PBEsol gives AgAuRb2Se2 (#12) a static permittivity of 9.0.
r2SCAN+rVV10 gives dicobalt nitride (#58) ((001)-plane biaxial strain: +2.4%, cell clamped out of plane) a calculated band gap of 0.00 eV.
PBEsol gives MgP (P-6m2) (remark: doubtful) a mean Fermi velocity of 6.385 10⁵ m/s.
vdW-DF3-opt2 gives As3Cd4Cu4P (#107) (lattice parameters set to Mg4Cu4As3P values) a density of states within about 0.4 eV of the Fermi level of 0.265 states/eV per atom.